Q: What does PET-OMAD-S+D3(BJ) (machine-learned potential) give for triclinic Ge3Se2S4 (P-1)?
A: The K_0 is 48 GPa.

Experimentally, TiN (Fm-3m) has a bulk modulus of 292 GPa.
Task: estimate the GFN1-xTB (tight binding) result for rocksalt TiN (Fm-3m).
Answer: K_0 237 GPa